Computed values

Formula  Space group  System  Functional  Remark  Result
C₁₀H₂₀MgO₁₂  P1̄, No. 2  1.5 GPa  DFT-LDA  -  electron effective mass 1.91 m_e
Pb₃S₂Te  P6₃mc, No. 186  -  r²SCAN  doubtful: the cell is unstable against strain in DFT  elastic constant C11 34.49 GPa; elastic constant C12 39.41 GPa; elastic constant C13 28.28 GPa; elastic constant C33 37.96 GPa; elastic constant C44 4.15 GPa
Mo₄PtNi  Pm, No. 6  with the lattice vectors of Ru₄PtNi  r²SCAN  -  density of states within about 0.4 eV of the Fermi level 0.764 states/eV per atom
AuZn5  P4/mmm  -  TPSS  doubtful: it includes the strain energy of another functional's geometry  formation energy -0.04 eV/atom